Q: What does DFT-r2SCAN give for monoclinic Ba2Ru2P2N in C2/m?
A: The Ba 5p electron count per atom (filled states) is 6.0, the barium 5p band centre (filled states only, Fermi level at zero) is -13.72 eV, the Ru 4d electron count per atom (filled states) is 7.2, the ruthenium 4d band centre (filled states only, Fermi level at zero) is -3.31 eV, the P 3p electron count per atom (filled states) is 3.8 and the phosphorus 3p band centre (filled states only, Fermi level at zero) is -3.93 eV.